Calculated properties

DD-r²SCAN + one-dimensional multiphonon theory with HSE06 coupling predicts that a Fe-on-Ti substitution in anatase TiO2 (net magnetization 4 μB (q = +2), 3 μB (q = +1)) (remark: the same atoms are lower as another defect; the spin is unsure; the carrier changes its orbital on the way; from an extrapolated curve; other routes probably dominate; such values missed their lab check badly, and real capture can be far faster) has an electron-capture cross section of the +2 charge state at room temperature, direct multiphonon process of 8e-22 cm².
DD-r²SCAN + one-dimensional multiphonon theory with HSE06 coupling predicts that an Al-on-Si substitution adjacent to interstitial H in α-quartz SiO2 (P3_221) (net magnetization 1 μB (q = +1), 0 μB (q = 0)) (remark: from an extrapolated curve; such values missed their lab check badly, and real capture can be far faster) has a direct multiphonon hole capture cross-section at room temperature, charge state 0 of 6.5e-15 cm².
r²SCAN + one-dimensional multiphonon theory with HSE06 coupling gives a Fe-on-Ga substitution adjacent to an In-on-Ga substitution in GaN (N↑ − N↓ equivalent to 5 μB at q = 0 and 4 μB at q = -1, higher-lying local minimum at q = -1) (remark: one charge would lose its carrier to a band; such values missed their lab check badly, and real capture can be far faster) an electron-capture cross section of the 0 charge state at room temperature, direct multiphonon process of 7.6e-21 cm².
DD-r²SCAN + one-dimensional multiphonon theory with HSE06 coupling gives a Zn-site vacancy in ZnTe (net magnetization 1 μB (q = -1), 0 μB (q = -2)) (remark: from an extrapolated curve; other routes probably dominate; such values missed their lab check badly, and real capture can be far faster) a direct multiphonon hole capture cross-section at room temperature, charge state -2 of 9.1e-19 cm².
HISS + one-dimensional multiphonon theory with HSE06 coupling predicts that a Pt-on-Si substitution in 3C-SiC (net magnetization 0 μB (q = +2), 1 μB (q = +1)) (remark: the same atoms are lower as another defect; the carrier changes its orbital on the way; such values missed their lab check badly, and real capture can be far faster) has a direct multiphonon hole capture cross-section at room temperature, charge state +1 of 1.6e-19 cm².
HSE06 + one-dimensional multiphonon theory predicts that an Ir-on-Ti substitution in tetragonal TiSrO3 (I4/mcm) (net magnetization 2 μB (q = +1), 1 μB (q = 0)) (remark: the carrier changes its orbital on the way; depends on the cell's size; may include a distortion of the host itself; from an extrapolated curve; other routes probably dominate; such values missed their lab check badly, and real capture can be far faster) has an electron-capture cross section of the +1 charge state at room temperature, direct multiphonon process of 5.5e-17 cm², an electron-capture cross section of the +1 charge state at 150 K, direct multiphonon process of 4.7e-17 cm², an electron-capture cross section of the +1 charge state at 450 K, direct multiphonon process of 8.4e-17 cm², a direct multiphonon electron capture coefficient at room temperature for the defect in charge state +1 of 6.4e-10 cm³/s and a thermal activation energy of σ_n near 300 K, electron capture at q = +1 of 0.02 eV.
HISS + one-dimensional multiphonon theory with HSE06 coupling predicts that a N-site vacancy in h-BN (P6_3/mmc) (net magnetization 1 μB (q = 0), 0 μB (q = -1)) (remark: such values missed their lab check badly, and real capture can be far faster) has an electron-capture cross section of the 0 charge state at room temperature, direct multiphonon process of 2.7e-16 cm².
DD-r²SCAN + one-dimensional multiphonon theory with HSE06 coupling predicts that a Mg-on-Hf substitution adjacent to an O-site vacancy in ZrHfO4 (Pc) (O site, CN = 2 Hf + 2 Zr, ⟨d⟩ = 2.19 Å, M = 1 μB (q = -1) and 0 μB (q = -2), metastable geometry for q = -1) (remark: depends on where the coupling is taken; such values missed their lab check badly, and real capture can be far faster) has an electron-capture cross section of the -1 charge state at room temperature, direct multiphonon process of 3e-18 cm².
DD-r²SCAN + one-dimensional multiphonon theory with HSE06 coupling gives a Mn-on-Hf substitution in hafnon (HfSiO4) (net magnetization 5 μB (q = +2), 4 μB (q = +1)) (remark: the spin is unsure; one vibration describes it poorly; the carrier changes its orbital on the way; from an extrapolated curve; such values missed their lab check badly, and real capture can be far faster) a direct multiphonon hole capture cross-section at room temperature, charge state +1 of 4.5e-20 cm².
HISS + one-dimensional multiphonon theory with HSE06 coupling gives a Sb-on-Al substitution in rhombohedral AlLaO3 (R-3c) (net magnetization 0 μB (q = +2), 1 μB (q = +1)) (remark: one charge is never the lowest (negative U); from an extrapolated curve; other routes probably dominate; such values missed their lab check badly, and real capture can be far faster) an electron-capture cross section of the +2 charge state at room temperature, direct multiphonon process of 7.6e-22 cm².
DD-r²SCAN + one-dimensional multiphonon theory with HSE06 coupling predicts that Au on Si's site next to interstitial Cr in diamond cubic Si (Fd-3m) (net spin 3 μB at charge 0 and 4 μB at charge -1) (remark: from an extrapolated curve; such values missed their lab check badly, and real capture can be far faster) has an electron-capture cross section of the 0 charge state at room temperature, direct multiphonon process of 3.8e-15 cm².
HSE06 + one-dimensional multiphonon theory predicts that Os on Zn's site in wurtzite ZnO (P63mc) (net spin 1 μB at charge +3 and 0 μB at charge +2) (remark: other routes probably dominate; depends on where the coupling is taken; such values missed their lab check badly, and real capture can be far faster) has an electron-capture cross section of the +3 charge state at room temperature, direct multiphonon process of 1.2e-16 cm², an electron-capture cross section of the +3 charge state at 150 K, direct multiphonon process of 8.5e-17 cm², an electron-capture cross section of the +3 charge state at 450 K, direct multiphonon process of 1.8e-16 cm², a direct multiphonon electron capture coefficient at room temperature for the defect in charge state +3 of 2.8e-09 cm³/s and a thermal activation energy of σ_n near 300 K, electron capture at q = +3 of 0.02 eV.